Simulation summary

- bare Mo(110) slab, N atom (bonded to 2 H and C, and to Mo of the surface) of intact adsorbed BuNH2, adsorption density 0.89 nm⁻²: r2SCAN ΔSCF on r2SCAN+rVV10 geometries (remark: not checked against measurements) core-level N 1s binding-energy shift (relative to N bonded to 2 H and C in gaseous BuNH2, after adding the adsorbate-free surface's work function) -0.13 eV, initial-state part of the N 1s shift (relative to N bonded to 2 H and C in gaseous BuNH2, after adding the adsorbate-free surface's work function) 2.87 eV, final-state (screening) part of the N 1s shift (relative to N bonded to 2 H and C in gaseous BuNH2, after adding the adsorbate-free surface's work function) -3.00 eV
- Ru(0001) (clean surface), reaction Ru(dmbd)(CO)3 → Ru(dmbd)(CO)2* + CO* (Ru(dmbd)(CO)3 = tricarbonyl(2,3-dimethylbutadiene)ruthenium) at a full inhibitor layer of butanal (bound by butanal → C4H7O* + ½ H2; 3.8 per nm²), less one molecule per cell,, 1.57 nm² surface unit cell: r2SCAN+rVV10 (remark: not checked against measurements; the inhibitors move aside, over an unknown barrier) E(adsorbed products) − E(separated reactants) -3.13 eV
- Ba-substituted m-phase ZrO₂ (P21/c) with a Ba cation fraction of 3.12% and a compensating O-vacancy fraction of 1.56%, in-plane lattice fixed to the polar phase's (001) plane at +2% biaxial strain, most stable orientation of this phase, one Zr₃₁BaO₆₃ special quasirandom structure: r2SCAN+rVV10 (remark: not checked against measurements) mean static dielectric constant at fixed strain 19.9, out-of-plane static dielectric constant at constant strain, long and twofold axes lying in the film plane 22.2, mean high-frequency relative permittivity 4.83, ε_min^S (static, smallest principal value) 16.9, intermediate principal static dielectric constant at constant strain 20.6, largest principal static dielectric constant at fixed strain 22.3
- GaN (P63mc), interstitial H at the I2 stacking fault on (0001), charge +1: HSE06 on r2SCAN geometries (remark: not checked against measurements) minimum segregation energy over sites in the planar fault, for the side of the polar fault on which the defect has the lower energy, negative if bound to the fault -0.005 eV, dopant segregation energy at the most favorable site near the fault, taken from the side of the polar fault with the lower dopant energy, negative values meaning segregation is favored -0.027 eV
- clean m-HfO₂(1̄11), C atom (in C9H17HfN2; bonded to H, 2 C and Hf; one of 5 alike) of the adsorbed product of the step HfCp(NMe2)3 → Hf(C5H5)(NMe2)2* + NMe2*, adsorption density 0.76 nm⁻²: r2SCAN ΔSCF on r2SCAN+rVV10 geometries (remark: not checked against measurements; the product may have lower forms) C 1s XPS chemical shift vs. C bonded to H, 2 C and Hf in the free HfCp(NMe2)3 molecule 0.07 eV, initial-state part of the C 1s shift (relative to C bonded to H, 2 C and Hf in gaseous HfCp(NMe2)3) 1.00 eV, final-state (screening) part of the C 1s shift (relative to C bonded to H, 2 C and Hf in gaseous HfCp(NMe2)3) -0.93 eV
- reaction 20 CuAl2(s) + [Al(N(CH3)2)3]2(g) → 4 Al4C3(s) + 20 CuAl(s) + 6 AlN(s) + 18 H2(g): RPBE//rev-vdW-DF2 (remark: this method missed its lab check, putting depositions too far uphill) ZPE-uncorrected reaction energy (electronic energies only) -7.73 eV, free energy of reaction, ΔGr, at 200 °C and a partial pressure of 1 bar for each gas -19.67 eV, free energy of reaction, ΔGr, at 300 °C and a partial pressure of 1 bar for each gas -21.30 eV, free energy of reaction, ΔGr, at 400 °C and a partial pressure of 1 bar for each gas -22.96 eV
- (101) facet of SiO₂ (α-cristobalite) terminated by NH₂ at an areal density of 4.9 nm⁻², band of the C-H stretch of CH3 bonded to N (mixed with the antisymmetric C-H stretch of CH3 bonded to C; the higher in wavenumber of 2 such; 2 modes per cell) at the reacting site after the step N-H* + Hf(NEtMe)4 → N-Hf(NEtMe)3* + HNEtMe, 1.6 nm² supercell: GGA-PBEsol (remark: such values missed their lab check in r2SCAN+rVV10; one of several forms of this termination; the product may have lower forms) intensity-weighted mean harmonic frequency 3010 cm⁻¹
- 4H-SiC, Mg on the Si site adjacent to an interstitial H atom, 4H polytype, charge 0, spin 1/2, on the quasi-cubic site of Si, about C1 symmetry, nucleus: Mg with 1 H at 1.75 Å and 5 C at 2.00 to 2.60 Å, part of the defect, 2.07 Å from the atom with the most spin: HSE spin-up minus spin-down electron count in the atom's Voronoi cell 0.050 electrons, integrated s spin density inside the atomic PAW sphere -0.003 electrons, spin-up minus spin-down p occupation in the atom's PAW sphere 0.021 electrons, d-orbital spin population in the atom's PAW sphere 0.007 electrons
- methylated silica glass (SiCOH) with three Si atoms for every two methyl groups (simulation cell Si₂₇C₁₈O₄₅H₅₄), reaction Si-CH3 + HF → Si-F + CH4 of one molecule with one Si-CH3 bond, at one 1.84 Å Si–C linkage selected for a low-energy final state, target Si bonded to 3 O and 1 C, leaving C to 3 H and 1 Si, with Si–C–X angles of 107°, 112° and 113°: r2SCAN+rVV10 (remark: not checked against measurements; the glass is a bond-switching model) energy of the unreacted molecule adjacent to the bond vs. the isolated molecule and guest-free glass -0.29 eV
- gaseous AlH2(iPr-amd), iPr-amd: N,N'-diisopropylacetamidinate: ωB97X-D3(BJ) electric dipole moment 4.57 D
- hydroxyl-covered (0001) face of alpha-Al₂O₃ with 15.3 bridged OH groups/nm², band of the O-H stretch of hydrogen-bonded OH bonded to two Al (the lower in wavenumber of 2 such; one mode per cell) at the reacting site after the step O-H* + Hf(OMe)4 → O-Hf(OMe)3* + MeOH, 1.4 nm² supercell: GGA-PBEsol (remark: such values missed their lab check in r2SCAN+rVV10; the product may have lower forms) ω_harm 3074 cm⁻¹
- gas-phase dissociative electron attachment e⁻ + 4-NCC6H4NH2 → C7H4N⁻ (SMILES N#Cc1cc[c]cc1) + NH2, parent molecule: 4-aminobenzonitrile: PBE0-D3(BJ)//ωB97X-D3(BJ) (remark: not checked against measurements) thermochemical threshold Eth(0 K) 2.89 eV
- bare TiN(100) slab, reaction Ru(C6H6)(chd) → Ru(chd)* + C6H6* (Ru(C6H6)(chd) = (benzene)(1,3-cyclohexadiene)ruthenium) at a full inhibitor layer of acetylacetone (enol) (bound by Hacac → C5H7O2* + ½ H2; 3.4 per nm²), supercell area 1.78 nm², p_gas = 10 Pa: transition-state theory on rev-vdW-DF2//r2SCAN+rVV10 (remark: not checked against measurements; a structure isn't fully relaxed; a surface atom is drawn up, over an unknown barrier; from a constrained structure, not a true saddle; its electronic state is in doubt; the final products' energy is unknown; with estimated vibrations) log10 of the site-normalised net rate (s⁻¹) at 150 °C, parallel reactions not considered -70.3, log10 of the site-normalised net rate (s⁻¹) at 250 °C, parallel reactions not considered -57.1, log10 of the site-normalised net rate (s⁻¹) at 350 °C, parallel reactions not considered -48.1
- free-standing (110)-cut membrane of rutile-structured TiO₂ (P42/mnm) comprising 4 cationic layers, (2×1) surface cell of 38 Å², 4 H₂O adsorbed per side: r2SCAN+rVV10 (remark: not checked against measurements) cation-plane spacing d(1–2), numbered from the outermost plane, mean of top and bottom 3.241 Å, cation-plane spacing d(2–3), numbered from the outermost plane, mean of top and bottom 3.260 Å
- gaseous PCl2(NEtMe), name: dichloro(ethylmethylamino)phosphine: r2SCAN-D4//ωB97X-D3(BJ) (remark: not checked against measurements; the ion is at best metastable) adiabatic ionization energy (AIE) 8.21 eV
- the gas-phase silylation MoOCl4 + Si2Cl6 → MoO(SiCl3)Cl3 + SiCl4: r2SCAN-D4//ωB97X-D3(BJ) (remark: not checked against measurements) activation enthalpy at 298 K relative to the separated reactants on the singlet surface 185.1 kJ mol⁻¹
- gas-phase reaction LaCl2(NCO) → LaCl2 + NCO: a collision-limit estimate on CCSD(T)//PBE0-D3(BJ) (remark: not checked against measurements) log10 of the upper limit to the high-pressure-limit rate constant (s⁻¹) at 200 °C -38.1, log10 of the upper limit to the high-pressure-limit rate constant (s⁻¹) at 300 °C -28.3, log10 of the upper limit to the high-pressure-limit rate constant (s⁻¹) at 400 °C -21.4
- m-HfO₂(001)/a-SiO₂ heterostructure, Hf atom (bonded to 7 O at 1.92 to 2.77 Å; 3.2 Å from the defect's centre; 0.6 Å into the monoclinic HfO2 from the interface) at interstitial H (charge -1; 1.2 Å into the monoclinic HfO2 from the interface) in a stack: HSE06 ΔSCF (remark: atoms' shifts narrowly missed their lab check; one small model of the interface; the frozen core made Hf's shifts 21% too large in test molecules) EB(Hf 4f) − mean EB(Hf 4f, interior of defect-free monoclinic HfO₂) -0.21 eV
- molybdenite (MoS₂) (P6₃/mmc, no. 194), Ca on the Mo site: HSE (remark: a further charge may be stable; the carriers may be the host's own) q_min (lowest stable charge state) -2 e
- dissociation of adsorbed CHNH into adsorbed CH and NH on the Al-terminated RuAl(100) surface: harmonic transition-state theory on r2SCAN+rVV10//rev-vdW-DF2 (remark: the same calculation in rev-vdW-DF2 missed its lab check on barriers) log10(k1/s⁻¹), forward step, T = 200 °C 0.2, log10(k1/s⁻¹), forward step, T = 300 °C 2.5, log10(k1/s⁻¹), forward step, T = 400 °C 4.1, log10(k_rev/s⁻¹) at 300 °C, per site at unit coverages 4.8
- H₂O + SnH₃(GeH₃) reaction yielding GeH₃(OH) + SnH₄ in water, solutes in molecular (undissociated) form, 1 M in pure water, implicit solvation only: DLPNO-CCSD(T)/CBS//B3LYP-D4 plus ωB97M-V/SMD solvation (remark: checked against only a few measurements) Gibbs free energy change for the reaction at 25 °C 24.6 kJ mol⁻¹
- ordinary Si-O bond in the near-interface region of a-SiO₂ on a-InGaZnO₄, model 2, 0.8 Å into the amorphous SiO2 from interface 2, total charge 0, reaction: Si-O + H2 → Si-H + H-O: HISS (remark: one path at one site in one model; an end point may not be fully relaxed; not checked against measurements) EFS relative to neutral site + H₂(g) 1.80 eV
- unsupported (011) nanosheet comprising 12 cationic layers of orthorhombic Pbcn-Hf₀.₅Zr₀.₅O₂, pristine surface, alternating planes of hafnium and zirconium, indexed using lattice parameters 4.9, 5.7 and 5.2 Å: r2SCAN+rVV10 (remark: this method missed its lab check) cation interlayer relaxation Δd_7,8 vs. bulk (counted from the higher-E_vac surface) -1.0 %, cation interlayer relaxation Δd_8,9 vs. bulk (counted from the higher-E_vac surface) -2.2 %, cation interlayer relaxation Δd_9,10 vs. bulk (counted from the higher-E_vac surface) 4.2 %, cation interlayer relaxation Δd_10,11 vs. bulk (counted from the higher-E_vac surface) 0.8 %, cation interlayer relaxation Δd_11,12 vs. bulk (counted from the higher-E_vac surface) -18.6 %
- free-standing porous h-BN monolayer (one six-atom ring missing, 6 edge atoms capped with one H each) interacting with a single H₂ molecule, in the physisorbed state: HSE06-D3(BJ) on r2SCAN+rVV10 geometries calculated band gap at Γ for a periodic sheet of 72 atoms 5.69 eV